At the DFT-r2SCAN level, K2HfRuO6 (Fm-3m) shows a magnetic moment per atom of 0.20 μB/atom.
According to PET-OMat-S (machine-learned potential), MgLuCu2 (Fm-3m) (remark: without LO-TO splitting) has a highest-frequency Γ mode without LO–TO splitting of 232 cm^-1.
According to DFT-r2SCAN, Nb6MnMg (Pm-3) (on the lattice of Nb6MnAl) has an average nearest-neighbour interatomic distance of 2.563 Å and a mean bond length between the Mg site and its 12 nearest neighbours of 2.884 Å.
According to DFT-PBEsol, Cu4Ag2PdIn3Sn2 (Pm) (uniaxial [001] strain of +1%) has a computed band-gap energy of 0.00 eV.
At the DFT-r2SCAN level, CsSn2Br5 (I4/mcm) (uniaxial [110] strain of +3%) shows an electron band mass of 0.43 m₀.
According to DFT (LDA), Mo2As3 (C2/m) (-0.8% (001) biaxial strain) has a mean density of states in a window of roughly ±0.2 eV centred on E_F of 0.413 states/eV per atom.
According to DFT-HSE06, LuSF (R-3m) has an electron band mass of 0.53 m₀.
According to DFT-PBEsol, Cd2SnGeP2As2 (C2) has an atomic volume of 24.9 Å³/atom.
According to rev-vdW-DF2, MgSe2 (P-3m1) (remark: doubtful) has a mean density of states in a window of roughly ±0.2 eV centred on E_F of 0.692 states/eV per atom.
At the OFR2 level, Cu2HgSnS2Te2 (C2) shows a mean density of states in a window of roughly ±0.2 eV centred on E_F of 0.049 states/eV per atom.
According to DFT-r2SCAN, Cu2CdTiSeS3 (P1) has an atomic volume of 20.9 Å³/atom.
At the DFT-HSE06 level, Na2ReF6 (P-3m1) shows a magnetic moment per atom of 0.33 μB/atom.
According to MS1, PuSn2 (Cmmm) has a mean density of states in a window of roughly ±0.4 eV centred on E_F of 2.192 states/eV per atom and a maximum local spin moment of 5.345 Bohr magnetons.
According to DFT-r2SCAN, As2Te3 (R-3c) has a density of 5.805 g/cm³, an average nearest-neighbour interatomic distance of 2.838 Å, a unit-cell edge length a of 7.230 Å, a c-axis lattice parameter of 20.20 Å and a mean bond length between the As site and its 6 nearest neighbours of 2.908 Å. As measured, As2Te3 (monoclinic, C2/m) has a density of 6.25 g/cm³.
At the DFT-r2SCAN level, Na2Hg2CaBi2 (R-3m) shows an atomic volume of 30.0 Å³/atom.
At the PBEsol+SOC level, Hf2Mn4Al3 (P-3m1) (on the lattice of Ti2Mn4Al3) shows a magnetic moment per atom of 0.33 μB/atom.
At the SevenNet-0 (machine-learned potential) level, Hf3NbO8 (Cmmm) shows an atomic volume of 10.9 Å³/atom.
According to DFT-PBEsol, BaLaPd2P2 (P-3m1) (-3.6% (0001) biaxial strain) has an atomic volume of 21.0 Å³/atom.
At the DFT-r2SCAN level, Li2CdSiS2Te2 (C2) shows a computed band-gap energy of 2.16 eV.
At the DFT-r2SCAN level, Fe3C2 (Cmcm) shows a mean density of states in a window of roughly ±0.2 eV centred on E_F of 0.499 states/eV per atom, an electron spin polarization in an energy window around E_F of -61.59 % and a maximum local spin moment of 2.133 Bohr magnetons.
According to PET-OMat-S (machine-learned potential), Zr2MnFeIr2Al2 (P-4m2) has a C44 of 82.89 GPa, a Hill-averaged Poisson ratio of 0.290, an aggregate compressional wave velocity V_P of 5.303 km s⁻¹, an aggregate shear-wave velocity V_S of 2.883 km s⁻¹ and a Debye temperature derived from elastic moduli of 387.5 K.
According to DFT-r2SCAN, CaFeIrGe2 (I-4m2) (remark: doubtful) has an atomic volume of 17.6 Å³/atom.
According to DFT-PBEsol, MgVO3 (Cmcm) has a ΔE_f of -2.59 eV/atom.
According to PBEsol+U, Au2SnS2Se (Cmc21) (remark: doubtful) has an electron band mass of 0.35 m₀.